First-principles data

Crystal; Space group; Case; Method; Remark; Defect formation enthalpy ΔHf [eV]
Ca2 Ga4 Ir1 Pd3; No. 115; neutral iridium antisite on the palladium site (4-fold site), 30 atoms per supercell, pure elements as reference; PET-OMAD-S (machine-learned potential); -; 0.55
As1 Cd3 I3; No. 6; neutral missing arsenic atom, 28 atoms per supercell, pure elements as reference; LDA; doubtful: it includes the strain energy of another functional's geometry; 2.26
Se8 V1 W3; No. 25; neutral missing tungsten atom (site 1 of 3), 24 atoms per supercell, pure elements as reference; SCAN+rVV10; -; 3.34
ordered Ta₀.₈Nb₀.₂; No. 87; neutral missing tantalum atom, in the niobium-rich limit, using a cell of 25 atoms; r2SCAN; -; 3.24
ordered Hf₀.₅Ti₀.₅Rh₃; No. 123; neutral titanium antisite on the hafnium site, 32 atoms per supercell, pure elements as reference; PET-MAD-S 1.6 (machine-learned potential); -; 0.45
Al1 Sr3 Zn3; No. 2; neutral zinc antisite on the strontium site (7-fold site), 28 atoms per supercell, pure elements as reference; HSE06; doubtful: it includes the strain energy of another functional's geometry; 0.71
C1 Ca1 Ge2 Mo2; No. 123; neutral missing molybdenum atom, 24 atoms per supercell, pure elements as reference; r2SCAN; -; 2.92
Ag1 Cu6 Ir1; No. 123; neutral missing copper atom (next to 2 Ag, 8 Cu and 2 Ir), 32 atoms per supercell, pure elements as reference; r2SCAN; -; 1.25
Al1 Ga5 Sn1; No. 123; neutral gallium antisite on the tin site, 28 atoms per supercell, pure elements as reference; PET-OMAD-S (machine-learned potential); -; 0.04
HgZn3Te4; Pmm2; neutral Te interstitial, 32-atom cell, from the pure elements; r2SCAN+SOC; doubtful: it includes the strain energy of another functional's geometry; 2.38
Hf5 Ir1 Ni2; No. 69; neutral iridium antisite on the nickel site, 32 atoms per supercell, pure elements as reference; r2SCAN; -; -1.09
As3 Ni4 Y2 Zn1; No. 115; neutral nickel interstitial, 30 atoms per supercell, pure elements as reference; r2SCAN+rVV10; -; 2.09
In1 N3 Zr4; No. 194; neutral indium interstitial, 48 atoms per supercell, pure elements as reference; BEEF-vdW; doubtful: it includes the strain energy of another functional's geometry; 4.79
TaNbAsP; P1; neutral P vacancy (site 1 of 2), 24-atom cell, from the pure elements; PET-OMat-S (machine-learned potential); -; 4.22
ordered Hf₀.₇₅Ti₀.₂₅N; No. 123; neutral missing nitrogen atom (next to 2 Hf and 4 Ti), 32 atoms per supercell, pure elements as reference; SG4; doubtful: it includes the strain energy of another functional's geometry; 2.85
Au1 Ge1 Li2; No. 216; neutral gold antisite on the lithium site (next to 4 Ge and 4 Li), 32 atoms per supercell, pure elements as reference; r2SCAN+rVV10; doubtful: it includes the strain energy of another functional's geometry; 1.17
ordered Cd₀.₂Hg₀.₆Zn₀.₂Se; No. 44; neutral missing mercury atom (site 1 of 3), 30 atoms per supercell, pure elements as reference; r2SCAN+SOC; doubtful: it includes the strain energy of another functional's geometry; 2.41
CsRb4F5; C2/m; neutral F vacancy (next to 1 Cs and 5 Rb), 30-atom cell, from the pure elements; r2SCAN+D3(BJ); -; 6.46
ordered Mg₀.₂₅Cd₀.₅Hg₀.₂₅Te; No. 6; neutral missing tellurium atom (next to 3 Cd and 1 Mg), 32 atoms per supercell, pure elements as reference; r2SCAN; -; 3.12
Ga1 Ir1 Y2; No. 123; neutral interstitial nitrogen atom, 32 atoms per supercell, pure elements as reference; PBEsol; -; -1.94
Al2 Ga1 Hf1; No. 139; neutral missing hafnium atom, 36 atoms per supercell, pure elements as reference; PBEsol; -; 3.01
Fe1 Nb14 Pt1; No. 123; neutral missing niobium atom (site 3 of 5), 32 atoms per supercell, pure elements as reference; SevenNet-0 (machine-learned potential); -; 1.51
ordered InP₀.₁₂₅As₀.₇₅Sb₀.₁₂₅; No. 8; neutral missing arsenic atom (site 2 of 6), 32 atoms per supercell, pure elements as reference; HSE06; doubtful: it includes the strain energy of another functional's geometry; 2.73
Nb10Ge7; P-31m; neutral H interstitial, 34-atom cell, Nb-rich; PET-MAD-S 1.6 (machine-learned potential); -; 0.09